formula  space group  case  theory  work function Φ [eV]
D019 YAl3  P63/mmc  (10-11) surface  DFT (r2SCAN)  4.04
Ti4NbN4  I4/m  (310) surface  DFT (r2SCAN)  3.01
UIr3B2  #191  (30-31) facet  DFT (r2SCAN)  4.25
Hf2TiN  #71  (103) facet  DFT (r2SCAN)  3.74
Bi5Se8  F-43m  (100) surface  r2SCAN+rVV10  5.41
Zr6ON2  #162  (11-21) facet  DFT (r2SCAN)  3.68
FeCo4Al  #12  (11-2) facet  DFT (r2SCAN)  4.78
Th5Ge4Se  #71  (105) facet  DFT (r2SCAN)  3.43